Computed values

Within DFT (PBEsol), NaNbSe2 (11-20) [P63/mmc] (t_film = 7.0 Å) is found to have an ionization energy of 3.48 eV.

orthorhombic lanthanum tantalate (010) (t_film = 7.3 Å) was studied in HSE06@PBE, where its ionization energy equals 7.59 eV.

Within hybrid DFT (HSE06), a sheet of BiSbSe3 [R3m] (3 layers) (remark: doubtful) is found to have an ionization energy of 5.64 eV.

Within DFT (PBE), the (010) surface of tantalum pentoxide (Ta2O5) [Cmmm] (t_film = 6.6 Å) is found to have an ionization energy of 5.62 eV.